DFT results

| Formula | System | Theory | Remark | Barrier for the wall to step through the defect (easier direction) [eV] | Barrier for the wall to step through the defect (harder direction) [eV] | Highest overall climb for the wall to pass the defect (easier direction) [eV] | Highest overall climb for the wall to pass the defect (harder direction) [eV] |
|---|---|---|---|---|---|---|---|
| Al_Hf–V_O complex at the 180° (010) domain wall in orthorhombic Pca2_1 HfO2 | X_2^- mode changes sign across the DW, polar layers unshifted (locally Pbca), q = +1, pair at (0, 0, 0) and (0.25, -0.25, 0.25) in the nonpolar reference cell, O_3c site, 1 pair/53 Å² of DW, DW motion by O shifts across the cation plane | HSE06 on r2SCAN+rVV10 geometries | not checked against measurements; uncorrected for its images' field, which can attract the wall | 1.048 | 1.164 | 1.224 | 1.225 |